SCAN run on CrI₂ (P2₁) finished: magnetic moment = 0.00 μ_B/atom
PBE+D3(BJ) run on AuBiNF (P3m1) finished: mass density = 9.745 g/cm³, average nearest-neighbour interatomic distance = 2.267 Å, a-axis length = 3.522 Å, lattice parameter c = 6.964 Å, avg. NN distance at the N site (4 neighbors) = 2.138 Å
r²SCAN run on Cd₄Zn₂S₃Se₃ (P-3m1) finished: a-axis length = 3.841 Å, lattice parameter c = 19.03 Å, mass density = 6.240 g/cm³, average nearest-neighbour interatomic distance = 2.709 Å
PET-MAD-S 1.6 (machine-learned potential) run on ordered Sc₀.₆Al₀.₄N (R-3m), -1.5% uniaxial deformation along [0001], cell otherwise fixed finished: energy relative to the unstrained structure = 3.664 meV per atom, uniaxial tensile stress (negative in compression) = -7.905 GPa
GGA-PBE run on KHgCl₃ (Pm-3m), 2 GPa finished: atomic volume = 28.7 A^3/atom
PET-OMat-S+D3(BJ) (machine-learned potential) run on ordered In₀.₅Ga₀.₅As (Cm), ε_[010] = +2.4%, uniaxial finished: atomic volume = 25.9 A^3/atom
PBEsol+D3(BJ) run on GeSiCSn (Pmn21) finished: atomic volume = 17.8 A^3/atom
vdW-DF-C09 run on CaPbSn₂O₆ (P4/mmm) finished: electron band mass = 0.22 m₀
HSE06@PBE run on BiPF₁₀ (P-1), (010) biaxial strain, ε = +1% finished: calculated electronic band gap = 3.93 eV
PET-OMAD-S (machine-learned potential) run on LaSc₂S₄I (P4/mmm) finished: lowest zone-centre optic mode frequency (negative when imaginary) = 18.60 1/cm
SevenNet-l3i5+D3(BJ) (machine-learned potential) run on ZnO (P42/mnm) finished: polycrystalline shear modulus in the Voigt-Reuss-Hill approximation = 28.21 GPa, E_VRH = 78.61 GPa, stiffness matrix element C11 = 134.8 GPa, stiffness matrix element C12 = 100.9 GPa, stiffness matrix element C13 = 115.4 GPa, stiffness matrix element C33 = 216.3 GPa [observed: ZnO (P63mc): Young's modulus 123 GPa; ZnO (wurtzite, P63mc): shear modulus 43 GPa (Voigt average from measured single-crystal stiffnesses)]
r2SCAN+rVV10 run on Pt₂Cu (I4/mmm) (remark: doubtful: it includes the strain energy of another functional's geometry) finished: E_form = -0.09 eV atom⁻¹
r²SCAN run on GaBP2 (P-4m2) (remark: without LO-TO splitting) finished: highest-frequency Γ mode without LO–TO splitting = 703 1/cm
HSE06@PBE run on MgCd₂Zn₃O₆ (Cm), (100) biaxial strain, ε = +2.4% finished: calculated electronic band gap = 2.09 eV
PET-OMat-S (machine-learned potential) run on In4GaAlSb6 (Pm) finished: Debye temperature (elastic) = 195.9 K
HSE06@PBE run on Al8C4S3O (R3m), +0.5% biaxial strain in the (0001) plane finished: calculated electronic band gap = 1.28 eV
MACE-MPA-0 (machine-learned potential) run on SnCSi2O8 (Immm) (remark: without LO-TO splitting) finished: highest-frequency Γ mode without LO–TO splitting = 931 1/cm
SevenNet-0 (machine-learned potential) run on θ-Al₂Cu (I4/mcm) finished: E_form = -0.17 eV atom⁻¹ [observed: formation enthalpy -9.75 kcal/mol (298 K)]
GGA-PBE run on ordered LaW₀.₅Mo₀.₅N₃ (Pmm2) finished: DOS within ~0.2 eV of EF = 0.084 states/eV per atom
GW (G0W0@LDA) run on ZrO2 (P42/nmc), +0.5% uniaxial strain along [001] finished: calculated minimum direct energy gap = 5.868 eV [observed: ZrO2 (tetragonal, P42/nmc): smallest direct gap 5.87 eV (film, nanostructure, 5 nm layers in Al2O3 nanolaminate, Al2O3 absorption subtracted, optical transmission and reflection)]
LDA run on ordered TiNiGe₀.₂₅Si₀.₇₅ (Pm) finished: calculated electronic band gap = 0.00 eV
GGA-PBE run on WVSe₄ (P2₁/c), FM state finished: magnetic moment = 0.28 μ_B/atom
PBEsol+SOC run on 2H-GaAs finished: calculated electronic band gap = 0.00 eV [observed: GaAs (F-43m): band gap 1.42 eV (300 K, bulk)]
GGA-PBE run on GaS, 2D sheet, under an in-plane biaxial strain of +2.4% finished: lowest zone-centre optic mode frequency (negative when imaginary) = 68.61 1/cm